First-principles data

r2SCAN meta-GGA gives polar o-HfO₂ co-doped on the cation sublattice with Sc (3.12%) and V (3.12%) (cell and ions relaxed to zero stress, single Hf₃₀ScVO₆₄ SQS cell) (remark: not checked against measurements) an average high-frequency dielectric constant ε_∞ of 4.82.

PBEsol ΔSCF on HSE06 geometries gives an O atom (bonded to 2 Hf at 1.89 to 2.01 Å with an angle of 116°; 2.7 Å from the defect's centre; 0.3 Å into the monoclinic HfO2 from the interface) at interstitial H (charge -1; 0.4 Å into the monoclinic HfO2 from the interface) in a stack of m-phase HfO₂(001) on an amorphous SiO₂ layer (remark: atoms' shifts narrowly missed their lab check; one small model of the interface) a ΔBE (O 1s, same atom, with defect minus without) of -0.45 eV, an initial-state contribution to the O 1s core-level shift relative to the same atom without the defect of -0.44 eV and a final-state contribution to the O 1s core-level shift relative to the same atom without the defect of -0.01 eV.

r²SCAN+rVV10 predicts that the band of the torsion of OH bonded to Hf (one mode per cell) at the reacting site after the step Hf-O-H* + TiCl4 → Hf-O-TiCl3* + HCl (earlier: HfCl4 binds at O-H and loses Cl as HCl, then H2O replaces the grafted group's Cl with OH, releasing HCl (three times)) on (101)-oriented alpha-cristobalite SiO₂ with 4.9 Q3 Si-OH surface sites per nm² (supercell cross-section 1.6 nm²) (remark: such values missed their lab check in r2SCAN+rVV10; the product may have lower forms; less sure, as it couples to atoms that were held) has a harmonic normal-mode frequency of 333 cm-1.

LAK on r²SCAN geometries gives an In atom (bonded to 5 O; 3.38 Å from the defect) at interstitial H (charge -1; as a hydroxyl; nearest metals Ga at 2.4 Å, Ga at 2.4 Å, In at 2.8 Å, Ga at 2.9 Å and Ga at 3.0 Å) in a-InGaZnO (In:Ga:Zn = 1:2:1) (remark: such values missed their lab check, which had only other elements; a learned potential made the glass; it may ionize in a larger cell; metals trap two of the electrons, and in HSE06 such forms are almost never as stable as charge +1; includes a lasting rearrangement of the glass) a ¹¹⁵In C_Q of -295 MHz.

HSE06 hybrid DFT predicts that a tin-on-lanthanum substitution (Sn_La) in hexagonal lanthanum oxide (spin magnetic moments of 1 and 0 μB in charge states 0 and -1, respectively) (remark: one charge is never the lowest (negative U); such energies were too low in their lab check) has a vertical photoluminescence energy for electron capture at charge 0 of 1.31 eV and a vertical optical ionization energy, electron to the conduction band, initial charge state -1 of 3.85 eV.

optB88-vdW//rev-vdW-DF2 gives CCCH₂O* dissociation to CH₂CC* + O* at the (100) surface of iridium (remark: not checked against measurements) a ΔE of reaction with adsorbates at infinite separation of -0.60 eV.

HSE06 hybrid DFT predicts that a potassium-on-gallium substitution (K_Ga) in β-gallium oxide (charge -1, spin 1/2, on the Ga site with 6 O at a mean 2.00 Å, about C1 symmetry, nucleus: O with 2 Ga at 1.91 to 2.08 Å and 1 K at 2.35 Å, with the most spin) (remark: this charge is never the stable one) has an isotropic hyperfine parameter a for ¹⁷O of -62.3 MHz, an A_dip(¹⁷O) (A∥ = A_iso + 2A_dip) of -126 MHz, a ¹⁷O quadrupole coupling constant of -13.1 MHz, an electric field gradient asymmetry parameter of 0.58, a net spin within the atom's Voronoi cell of 0.832 electrons and a site-projected net spin of s character (PAW sphere) of 0.014 electrons.

binary-encounter-Bethe (BEB) theory on G0W0 levels//ωB97X-D3(BJ) predicts that gaseous SiF3(dmae) (name: (2-dimethylaminoethoxy)trifluorosilane) (remark: not checked against measurements) has an electron-impact TICS at 100 eV of 19.8 Å², an electron-impact TICS at 200 eV of 16.9 Å², an electron-impact TICS at 500 eV of 10.5 Å² and an electron-impact TICS at 1000 eV of 6.49 Å².

harmonic transition-state theory on rev-vdW-DF2 predicts that the reaction Ru(CH2CHCHCH2)(PhEt)* → Ru(cyclo[C(CHCH3)CHCHCHCHCH])(CH2CHCHCH2)* + H* on Ru(0001) precovered with 7.5 CO per nm² (1.59 nm² cell, PhEt: ethylbenzene) (remark: this method missed its lab check on clean surfaces' barriers; may be too fast, as any rise to the separated fragments isn't counted) has a log10 of the reactive sticking probability at 300 °C, assuming no blocking by the layer of 0.0.

r²SCAN+rVV10 gives the reaction Cr(CH3COO)2* + CH3COOH(g) → Cr(CH3COO)3* + H* (on O) at a top Cr atom (originally bonded to 5 O) on bare Cr2O3(01-12) (1.32 nm² cell) (remark: not checked against measurements; a state may be metastable; the last uptake includes an O atom's return to its site) a ligand uptake energy (negative = exothermic) of -2.50 eV.

HSE06 hybrid DFT predicts that Ga on Si's site next to vanadium (V, which isn't a vacancy) on Si's site in 4H-SiC (P63mc) (in its lowest form at each charge) (remark: the pair may not be bound; not checked against measurements) has an E(1-/2-) - E_VBM of 2.60 eV, a pressure coefficient of ε(-1/-2) − E_V of 17 meV/GPa and a pressure coefficient of the depth of the (-1/-2) charge transition level below the conduction band edge of -15 meV/GPa.

r2SCAN meta-GGA gives a Ga atom (bonded to 4 O; 2.88 Å from the defect) at interstitial H (charge -1; as H on metal; nearest metals Zn at 1.6 Å, Ga at 2.9 Å, Zn at 3.0 Å, Zn at 3.2 Å and Ga at 3.4 Å) in amorphous Ga-Zn oxide (Ga:Zn = 1:2) (remark: not checked against measurements; a learned potential made the glass; usually not the lowest form at this charge; without the cell's charged background, about 0.2 eV higher per unit of positive charge; with the core hole its sign may differ) an initial-state contribution to the Ga 1s binding energy shift from the average over Ga atoms in the defect-free film of -0.23 eV and an initial-state contribution to the Ga 1s binding energy shift, referenced to the same atom with no defect present of -0.03 eV.